Computed values

We ran r²SCAN on r²SCAN+rVV10 geometries on an N atom (in a molecule with no bond to the surface; bonded to 2 H and C; accepting an H bond from O, donating an H bond to O) of intact adsorbed ethylenediamine on silanol-terminated SiO2 (α-cristobalite, (101) face) with 4.9 single ≡Si–OH sites per nm² (coverage 0.61 per nm²) and found that its Q_Bader of N (ground state) is -1.20 e, its Bader charge on core-ionised N, counting the hole's positive charge is -1.23 e and its adsorbate Bader electron gain in the core-hole state (overstates charge transfer) is 0.12.
When an N atom (in C8H25N4Zr; bonded to 2 C and Zr; one of 3 alike) of reacted Zr(NMe2)4 (turned into C8H25N4Zr (with H from the slab, on O)) on amorphous Al2O3 surface with OH at an areal density of 7.2 nm⁻² (coverage 0.45 per nm²) is calculated with r²SCAN on r²SCAN+rVV10 geometries (remark: one small patch, and a learned potential made the glass; the surface is metastable, as it has a lower form; other products may be lower), the Q_Bader of N (ground state) is -1.28 e, the Bader charge on core-ionised N, counting the hole's positive charge is -1.21 e, the adsorbate Bader electron gain in the core-hole state (overstates charge transfer) is 0.11 and the difference between the highest and lowest initial-state N 1s shifts of like atoms is 0.18 eV.